| Crystal | Symmetry | System | Method | Remark | Result |
|---|---|---|---|---|---|
| an O vacancy holding one H in amorphous In-Zn oxide (In:Zn = 1:5) | - | charge 0, with H bonded to In at 1.81 Å, In at 1.92 Å, and 2.75 Å from the nearest O | r²SCAN | a learned potential made the glass | Q_B(H) -0.44 e |
| interstitial H in amorphous In-Mg-Zn oxide (In:Mg:Zn = 3:1:2) | - | charge 0, with H bonded to Zn at 1.66 Å, Zn at 1.76 Å, and 2.46 Å from the nearest O | r²SCAN | a learned potential made the glass | Q_B(H) -0.30 e |
| CoSi2 | Fm-3m | H migration by the interstitial mechanism, at the highest saddle for diffusion in three dimensions, H next to 2 Co and 2 Si | r²SCAN | - | q_Bader(H) -0.64 e; volume of the H atom's Bader basin 4.5 Å^3 |